DFT results

## reactant complex of the gas-phase protolysis Ni(tmeda)Cl2 + HN(CH3)2 → Ni(N(CH3)2)(tmeda)Cl + HCl, triplet; tmeda: tetramethylethylenediamine
ωB97X-V results
Ni-Cl distance (bond that the reaction breaks): 2.32 Å
Ni-Cl Mayer bond order (bond that the reaction breaks): 0.67
H-N distance (bond that the reaction breaks): 1.02 Å
H-N Mayer bond order (bond that the reaction breaks): 0.94
Ni-N distance (bond that the reaction forms): 2.16 Å
Ni-N Mayer bond order (bond that the reaction forms): 0.40